DFT results

AuCuSn2 (P-3m1)
functional: optB88-vdW
density of states within about 0.2 eV of the Fermi level: 0.318 states/eV per atom
mean Fermi velocity: 11.62 10⁵ m/s

PdNiGe2 (Pmn21), (100) surface, 3.5 Å film
functional: GGA-PBEsol
density of states within about 0.2 eV of the Fermi level: 0.578 states/eV per atom

L12 TaCo3 (Pm-3m)
functional: MS2
density of states within about 0.2 eV of the Fermi level: 0.556 states/eV per atom
mean Fermi velocity: 3.210 10⁵ m/s

α-Zr (P63/mmc)
functional: GGA-PBE
density of states within about 0.2 eV of the Fermi level: 1.000 states/eV per atom
mean Fermi velocity: 2.957 10⁵ m/s